compound, system, method, remark, initial-state chemical shift of the In 1s binding energy from its mean in the defect-free film [eV], initial-state indium 1s core-electron binding energy minus that of the same atom without the defect [eV]
amorphous indium zinc oxide with an atomic In:Zn ratio of 2:1, "In atom (bonded to 6 O; 2.90 Å from the defect) at interstitial H (charge +1; as a hydroxyl; nearest metals In at 2.6 Å, In at 2.7 Å, In at 2.7 Å, Zn at 2.8 Å and In at 2.9 Å)", r²SCAN, "not checked against measurements; a learned potential made the glass; includes a lasting rearrangement of the glass; without the cell's charged background, about 0.2 eV higher per unit of positive charge; with the core hole its sign may differ", -0.58, -0.13